DFT results

La3Ni2Ga4 (C2/m); r²SCAN; lightness (L*): 77; CIE a*: 2; b* value: -2; chroma C*: 3
Ga4Nb3Hf2 (P21/c, No. 14); r²SCAN; heat of formation: -0.52 eV/atom
Ni2Y3Si3 (Cmcm, No. 63); r²SCAN; reflectivity (450 nm): 41 %; reflectivity (550 nm): 46 %; reflectivity (633 nm): 44 %; reflectivity (650 nm): 45 %
PuIn2KBr6 (R3, No. 146); r2SCAN+U; heat of formation: -1.49 eV/atom
AuNb4SiC2 (P-6m2, No. 187); r²SCAN; electronic DOS at the Fermi energy: 0.48 per eV per atom
Li6GdB3O9 (P21/c, No. 14); r²SCAN; per-atom electron population of the occupied O(2p) states: 5.1; occupied O 2p band center relative to the valence band maximum: -2.56 eV
Co3Al4 (R-3m); r²SCAN; G: 93.6 GPa; Young's modulus: 228 GPa; ν: 0.22; crystal density: 5.32 g/cm³; bulk modulus B: 134 GPa; universal anisotropy index A^U: 0.14
Pd5LaP (P4/mmm, No. 123); HSE06; calculated bandgap energy: 0.00 eV
InPdPu (P63/mmc, No. 194); r²SCAN; electronic DOS at the Fermi energy: 0.82 per eV per atom
SnPtMgCa (Cmc21, No. 36); r²SCAN; electronic DOS at the Fermi energy: 0.36 per eV per atom
body-centered cubic Pt; r²SCAN; heat of formation: 0.10 eV/atom
Y3Te2Se2 (C2/m, No. 12); r2SCAN+rVV10; electronic density of states N(EF) with SO coupling: 0.28 per eV per atom
AgCe2S4 (Fdd2, No. 43); r²SCAN; first-neighbor distance r(Ag–S): 2.46 angstrom; first-neighbor distance r(Ce–S): 2.81 angstrom
AlGa2La (Cmcm, No. 63); r²SCAN; per-atom electron population of the occupied Ga(4p) states: 2.0; centroid of the occupied Ga 4p PDOS (EF = 0): -2.90 eV; per-atom electron population of the occupied Al(3p) states: 1.9; centroid of the occupied Al 3p PDOS (EF = 0): -3.26 eV
ScNaK2Cl6 (P21/c, No. 14); r2SCAN+SOC; spin-orbit-induced spin splitting in the valence band: 0.00 meV; spin-splitting parameter α of the valence band: 0.00 eV Å; CB spin splitting: 0.00 meV; CB spin-splitting coefficient α: 0.00 eV Å
Mg(HSeO3)2·4H2O (C2/c, No. 15); r2SCAN+rVV10; E above hull: 0.0 meV per atom; cohesive energy (E_coh): 3.78 eV/atom; crystal density: 2.48 g/cm³